First-principles data

rev-vdW-DF2//r2SCAN+rVV10 predicts that the reaction SiMe3(NMe2) → SiMe3* + NMe2* (SiMe3(NMe2) = (dimethylamino)trimethylsilane) on a-Ta2O5 slab with 4.7 surface OH per nm² (1.27 nm² periodic slab model) (remark: not checked against measurements; one patch of a glass that a learned potential made; the slab has a lower form) has a reaction energy (from the separated reactants to the adsorbed products) of -1.18 eV. hybrid DFT (HSE06) predicts that Bi adatom on free-standing phosphorene (remark: such values missed their lab check) has a transition level above valence band (+1/0) of 0.73 eV, a transition level below conduction band (+1/0) of 0.87 eV and a transition level relative to the vacuum level (+1/0) of -4.73 eV. PW6B95-D3(BJ)//ωB97X-D3(BJ) predicts that the exit-channel complex of the gas-phase WBr5 + SiH4 → W(SiH3)Br4 + HBr silylation (spin doublet) (remark: not checked against measurements; strong spin-orbit coupling is left out) has an enthalpy at 298 K relative to the separated reactants of 46.1 kJ/mol. DFT (r2SCAN) gives an O atom (bonded to 1 In and 2 Ga; 2.88 Å from the defect) at an O vacancy (charge +2; the missing O was bonded to 3 In and 1 Ga; nearest metals Ga at 2.2 Å, In at 2.2 Å, In at 2.3 Å, In at 2.6 Å and Ga at 3.4 Å) in amorphous InGaZnO4 (remark: such values missed their lab check; a learned potential made the glass) a quadrupole coupling C_Q of ¹⁷O of 6.26 MHz and a field-gradient asymmetry η of 0.53. RPBE//rev-vdW-DF2 gives the reaction Al(iPr-amd)(CH3)2* → Al(iPr-amd)(CH3)* + CH3* on Al-terminated θ-CuAl2(001) (iPr-amd: N,N'-diisopropylacetamidinate) (remark: the barrier may be too low, as DFT didn't follow the whole path; the top lies below the separated reactants or products) an energy of the transition state relative to the gas-phase reactant of 1.24 eV. ωB97M-V/SMD//B3LYP-D4 predicts that the aqueous cleavage of the Ga-O bond of Ga(OH)2(H2O)-OZn(OH)(H2O)2 (a cluster model of an oxide of In, Ga, Zn or Sn, such as IGZO or ITO) by HF2⁻ (3 further explicit waters, etchant at 1 mol/L, a path on which the metal first binds the new group) (remark: this method missed its lab check; the metal has fewer neighbors than in many solids, so may react far more easily than its film; the metal may hold too few waters; ωB97M-V's barriers on metals are below measured ones; forms with a further bridge, which can be much lower, were left out) has a gas-phase electronic part of the Gibbs energy barrier at 25 °C of 37.0 kJ/mol, a continuum solvation part of the Gibbs energy barrier at 25 °C of -2.1 kJ/mol, a zero-point part of the Gibbs energy barrier at 25 °C of -4.1 kJ/mol, a thermal enthalpy part of the Gibbs energy barrier at 25 °C of 0.1 kJ/mol and an entropic (-TΔS) part of the Gibbs energy barrier at 25 °C of -2.6 kJ/mol. PBEsol ΔSCF on r2SCAN+rVV10 geometries gives a Cl atom (bonded to Ta; Cl-Ta 2.36 Å) of intact adsorbed TaCl5 on clean α-Al2O3(0001) (coverage 0.73 × 10¹⁴ cm⁻²) (remark: its lab check passed, but had no case like this) a core-level Cl 2p3/2 binding energy (from the vacuum level of the adsorbate-free surface, calibrated to one measured line) of 203.46 eV. DFT (r2SCAN) gives an In atom (bonded to 5 O; 3.99 Å from the defect) at an O vacancy (charge +2; the missing O was bonded to 3 In; nearest metals In at 2.2 Å, In at 2.9 Å, In at 3.0 Å, Zn at 3.1 Å and Ga at 3.6 Å) in In-Ga-Zn oxide (amorphous, 2:1:2 metal atomic ratio) (remark: not checked against measurements; a learned potential made the glass; without the cell's charged background, about 0.2 eV higher per unit of positive charge; with the core hole its sign may differ) an initial-state In 1s binding-energy shift (relative to its element's mean in the defect-free film) of 0.35 eV and an initial-state In 1s binding-energy shift (relative to the same atom without the defect) of 0.13 eV. r2SCAN-D4//PBE0-D3(BJ) predicts that the gas-phase reaction Ni(dmap)2 → Ni(dmap) + dmap (dmap: 1-dimethylamino-2-propoxo) (remark: not checked against measurements; a ground state's spin is unsure) has a bond dissociation enthalpy at 298 K of 432.1 kJ/mol. harmonic transition-state theory on optB88-vdW//rev-vdW-DF2 gives the reaction Si(CH3)(N(C(CH3)(NCH3))(CH3))* → Me-amd* + SiCH3* on Ni(111) (Me-amd: N,N'-dimethylacetamidinate) (remark: the same calculation in rev-vdW-DF2 missed its lab check on barriers) a log10 of the forward rate constant in s⁻¹ (200 °C) of 10.8, a log10 of the forward rate constant in s⁻¹ (300 °C) of 11.1, a log10 of the forward rate constant in s⁻¹ (400 °C) of 11.4 and a log10 of the backward rate constant in s⁻¹ (300 °C, per site at unit coverages) of 9.2. r2SCAN on r2SCAN+rVV10 geometries predicts that a Cl atom (bonded to Hf, and to Hf of the surface; one of 2 alike) of intact adsorbed HfCl4 on F-terminated monoclinic HfO2(001) (7.6 bridging F/nm²) (coverage 0.95 × 10¹⁴ cm⁻²) (remark: one of several forms of this termination; the surface is metastable, as it has a lower form) has a Bader charge of Cl (ground state) of -0.62 e, a Bader charge of Cl (with the core hole, counting its charge) of 0.07 e and an adsorbate's gain of Bader electrons with the core hole (which overstates the charge transfer) of 0.18. r2SCAN+rVV10 predicts that a single adatom of Ru at a step of type A (square microfacet) on Ru(0001), its edge row having Mg in every third site (remark: the adatom is metastable, as it's lower once it enters or rearranges the surface; the slab's magnetism may be an artefact; the added element's arrangement is assumed) has an energy at the step's foot relative to the terrace of -1.137 eV. r2SCAN+rVV10//rev-vdW-DF2 gives Al(CH3)2(a) + WCl5(a) → Al(CH3)2Cl(a) + WCl4(a) on a W(110) surface (remark: this method puts whole depositions too far uphill) a reaction energy (each species adsorbed separately) of -0.55 eV. hybrid DFT (HSE06) gives a phosphorus–gallium divacancy (v_P–v_Ga) in cubic gallium phosphide (charge +2, spin 1, about Cs symmetry, nucleus: Ga with 4 P at 2.35 to 2.37 Å, 4.43 Å from the atom with the most spin, mean of 2 alike) (remark: the isotropic part lacks core polarization) an isotropic ⁶⁹Ga hyperfine coupling a of -21.8 MHz and an axial ⁶⁹Ga hyperfine coupling b (A∥ = a + 2b) of 0.81 MHz. r2SCAN+rVV10 gives rutile TiO2 with 4 interstitial H and 1 Ti vacancy in 8 formula units (lowest-energy arrangement identified, zero stress, space group P1, ideal rutile cell setting with a ≤ b) (remark: not checked against measurements) a lattice constant a of 4.618 Å, a lattice constant b of 4.656 Å, a lattice constant c of 2.949 Å, a volume per formula unit of 31.70 Å³ and a largest deviation of a cell angle from 90° of 1.1 degrees. RPBE//r2SCAN+rVV10 gives the reaction Ti* + 4 F* + 3 HCl(g) → Ti vacancy + TiFCl3(g) + 3 HF(g) at a top Ti atom (originally bonded to 4 O and 2 F) on fluorinated anatase TiO2(101), with 10.3 F per nm² (1.16 nm² cell) (remark: r2SCAN+rVV10 missed its lab check on which materials etch) an overall reaction energy per atom removed of 1.93 eV. DFT (r2SCAN) predicts that the 30° Shockley partial in AlP (F-43m) (Burgers vector 1/6⟨112⟩, line along ⟨110⟩, glide plane (111), core structure: glide set, with its core atoms paired along the line, dipole array with cores 19 Å apart) (remark: not checked against measurements) has a shortest Al-P bond (at the Al core) of 2.32 Å, a longest Al-P bond (at the Al core) of 2.46 Å and a Al-Al bond length (at the Al core) of 2.59 Å. DFT (r2SCAN) predicts that a vacancy of O next to interstitial H in HfZrO4 (Pc) (polar orthorhombic phase, Hf and Zr in alternate (001) planes, charge +1, at a 3-fold site of O, C1 symmetry, atom: the defect's H, with 2 Hf, 1 Zr and 2 O as neighbours) (remark: the H fills the vacancy; the structure may be metastable in r2SCAN) has an on-site force constant (stiffest axis, with all other atoms held) of 6.08 eV/Å², an on-site force constant (middle axis, with all other atoms held) of 3.31 eV/Å², an on-site force constant (softest axis, with all other atoms held) of 2.24 eV/Å² and a harmonic zero-point energy with H less that with D of 54 meV. B3LYP-D4/C-PCM gives the intermediate formed during Ga–As scission of Ga(OH)2(H2O)-AsH2 (GaAs model cluster) by OH⁻ in water (2 further explicit waters, etchant at 1 mol/L, hydrolysis; at this point: with the bond broken and no new group other than water on the metal) a Ga-As distance (bond to the leaving group) of 3.978 Å. DFT (r2SCAN) gives an O atom (bonded to 2 Ga and 1 Zn; 3.61 Å from the defect) at interstitial H (charge +1; as a hydroxyl; nearest metals Ga at 2.3 Å, Ga at 2.4 Å, Ga at 2.5 Å, Ga at 2.5 Å and Ga at 3.1 Å) in amorphous Ga-Zn-O with Ga:Zn = 5:1 (remark: not checked against measurements; a learned potential made the glass; without the cell's charged background, about 0.2 eV higher per unit of positive charge; with the core hole its sign may differ) an initial-state O 1s binding-energy shift (relative to its element's mean in the defect-free film) of -0.12 eV and an initial-state O 1s binding-energy shift (relative to the same atom without the defect) of -0.03 eV. HISS predicts that H interstitial in amorphous In-Ga-Zn-O (In:Ga:Zn = 2:1:3) (avg. over sites) (remark: a learned potential made the glass; leaves out levels buried in the valence band, so may be too shallow) has a filled Kohn-Sham level of H relative to the conduction band minimum (charge -1) of -2.56 eV. harmonic transition-state theory on optB88-vdW//rev-vdW-DF2 predicts that the reaction Ir(C2H4)2(Cp)* → Ir(C2H4)(Cp)* + C2H4* on Al/Ir-terminated IrAl(110) (remark: the same calculation in rev-vdW-DF2 missed its lab check on barriers; only an estimate, as no saddle converged) has a log10 of the forward rate constant in s⁻¹ (200 °C) of -5.9, a log10 of the forward rate constant in s⁻¹ (300 °C) of -2.3, a log10 of the forward rate constant in s⁻¹ (400 °C) of 0.2, a log10 of the backward rate constant in s⁻¹ (300 °C, per site at unit coverages) of -19.6 and a log10 of the reaction probability per collision from the gas (300 °C) of -14.0. DFT (r2SCAN) gives Pd segregant at the N-terminated Cu(111)/TiN(111) coincidence interface (1 solute per 0.66 nm², 4:3 surface unit cell match, twist angle 30°, TiN strain -2.4% and -2.4%) (remark: not checked against measurements; an idealized interface, with no sites tried inside the TiN) a free-surface segregation energy from a substitutional site in bulk Cu (negative if bound) (solute on the TiN fracture surface) of 1.38 eV. HSE06 (relaxed in HSE06) + transition-state theory with r2SCAN prefactors predicts that an O vacancy holding two H in amorphous In-Ga oxide (In:Ga = 1:1) (mean over sites) (remark: a learned potential made the glass; not checked against measurements; a larger cell would probably lower r2SCAN's barrier at some sites) has a log10 of the lowest-barrier hop's rate per second (charge 0, from two H on metals to H2, at 100 °C) of -6.0, a log10 of the lowest-barrier hop's rate per second (charge 0, from two H on metals to H2, at 250 °C) of -0.4 and a log10 of the lowest-barrier hop's rate per second (charge 0, from two H on metals to H2, at 400 °C) of 2.7.